First-principles data

## WMo3S3Se5 (space group P3m1)
rev-vdW-DF2 results
remark: doubtful: the gap is so narrow that the bands may be inverted
hole mass (harmonic mean over directions): 0.953 m_e

## AuInCl4 (space group C2/m)
LDA (VWN) results
remark: doubtful
hole mass (harmonic mean over directions): 3.390 m_e

## AuCu4In3 (space group P-6m2)
optB88-vdW results
calculated band gap: 0.0 eV

## zinc tin arsenide (space group P-4m2)
LDA results
elastic Debye temperature: 273.0 K
experiment: ZnSnAs2 (chalcopyrite, I-42d): Debye temperature 271 K

## YPt2SnP (space group P4/nmm)
PET-MAD-S 1.6 (machine-learned potential) results
formation energy: -0.9 eV per atom

## Ga4PBi2Sb (space group I-42m), +1.5% uniaxial strain along [001]
PET-MAD-S 1.6 (machine-learned potential) results
volume: 28 Å³ per atom

## AgP2NbSe6 (space group C2)
PBE+D3(BJ) results
volume: 23 Å³ per atom

## C3Si (space group P3m1), [0001]–[1-100] shear strain: +3.6%
PBEsol results
calculated band gap: 1.0 eV

## W2Se3Te (space group P-6m2), P3m1 order with 15% unlike pairs
PBE+D3(BJ) results
bulk modulus: 56 GPa

## SrPbTi2O6 (space group I4mm), uniaxial strain ∥ [100]: -1.5%
PBE results
lattice constant c: 9.198 Å
density: 5.977 g/cm³
mean distance to the nearest neighbour: 1.999 Å
shortest distance from O to its first shell of neighbours: 1.765 Å
longest distance from O to its first shell of neighbours: 1.972 Å
mean transverse strain: 2.278 %

## HfSnTe4 (space group I-4), biaxial ε_∥ = -1.2%, (001) plane
PBEsol results
calculated band gap: 0.2 eV

## AgSbSSe (space group R3m)
PBEsol results
calculated band gap: 0.8 eV

## BaCd2P2 (space group P-3m1), biaxial ε_∥ = -0.8%, (0001) plane
PBE results
remark: doubtful
mean electronic relative permittivity: 12.22
long-wavelength refractive index (mean over directions): 3.495

## Pt3S2Se4 (space group P3m1)
PBE+D3(BJ) results
remark: doubtful
density of states within about 0.2 eV of the Fermi level: 0.185 states/eV per atom

## Ga2AlSb3 (space group Imm2), uniaxial strain ∥ [100]: -3%
PBEsol results
energy relative to the unstrained cell: 7.063 meV/atom
uniaxial stress, positive in tension: -2.615 GPa

## ordered NiGe0.25Si0.75 (space group R3)
LDA results
volume: 11 Å³ per atom